DFT results

Formula; Space group; Case; Theory; Remark; Result
B1 MgO; -; Mg-site Cu, charge 0, spin 1/2, about D4h symmetry, nucleus: O with 5 Mg at 2.06 to 2.10 Å and 1 Cu at 2.16 Å, 2.16 Å from the atom with the most spin, mean of 4 alike; r²SCAN on HSE06 geometries; -; "quadrupole coupling eQVzz/h of ¹⁷O -1.11 MHz; net spin on the atom (in its Voronoi cell) 0.026 electrons"
alpha-Al2O3; R-3c; pair made of Al-site Ga and an O interstitial, charge +1, spin 1/2, about C1 symmetry, nucleus: O with 1 O at 1.32 Å and 1 Al at 1.77 Å, part of the defect and with the most spin; r²SCAN on HSE06 geometries; -; "quadrupole coupling eQVzz/h of ¹⁷O 15.1 MHz; net spin on the atom (in its Voronoi cell) 0.480 electrons"
monoclinic HfO2; P2_1/c; pair made of Hf-site In and Hf-site Nb, charge +1, spin 1/2, about C1 symmetry, nucleus: O with 3 Hf at 2.04 to 2.19 Å, 2.71 Å from the atom with the most spin; DD-PBE0 on HSE06 geometries; the sign means little, as η is near 1; quadrupole coupling eQVzz/h of ¹⁷O -1.55 MHz
monoclinic ZrO2; -; pair made of O-site Cl and Zr-site Y, charge +1, spin 1/2, on the O site with 3 Zr at a mean 2.09 Å, about C1 symmetry, nucleus: O with 3 Zr at 2.04 to 2.18 Å, 2.65 Å from the atom with the most spin; r²SCAN on HSE06 geometries; this charge is never the stable one; "quadrupole coupling eQVzz/h of ¹⁷O -1.02 MHz; net spin on the atom (in its Voronoi cell) 0.062 electrons"
zircon-type ZrSiO4; -; pair made of O-site F and O-site N, charge -1, spin 1/2, about Cs symmetry, nucleus: O with 1 Si at 1.61 Å and 2 Zr at 2.19 to 2.21 Å, 2.21 Å from the atom with the most spin, mean of 2 alike; hybrid DFT (HSE06); "this charge is never the stable one; the sign means little, as η is near 1"; "quadrupole coupling eQVzz/h of ¹⁷O -2.74 MHz; field-gradient asymmetry η 0.93"
β-Ga2O3; -; pair made of Ga-site Be and Ga-site Zr, charge +1, spin 1/2, on the Ga site with 4 O at a mean 1.84 Å and the Ga site with 6 O at a mean 2.00 Å, about C1 symmetry, nucleus: O with 1 Be at 1.87 Å and 2 Ga at 2.11 Å, with the most spin; r²SCAN on HSE06 geometries; -; "quadrupole coupling eQVzz/h of ¹⁷O -12.7 MHz; net spin on the atom (in its Voronoi cell) 0.838 electrons"
zincite (ZnO); -; pair made of Zn-site Na and O-site S, charge 0, spin 1/2, about C3v symmetry, nucleus: O with 4 Zn at 1.96 to 1.98 Å, 3.21 Å from the atom with the most spin, mean of 3 alike; PBEsol on HSE06 geometries; "this charge is never the stable one; not a gapped ground state in this method; the sign means little, as η is near 1"; quadrupole coupling eQVzz/h of ¹⁷O -0.72 MHz
hafnon (HfSiO4); -; pair made of Hf-site Ti and a vacant Hf site, charge -1, spin 1/2, about C1 symmetry, nucleus: O with 1 Si at 1.69 Å and 1 Hf at 2.36 Å, with the most spin; r²SCAN on HSE06 geometries; this charge is never the stable one; "quadrupole coupling eQVzz/h of ¹⁷O -12.9 MHz; net spin on the atom (in its Voronoi cell) 0.784 electrons"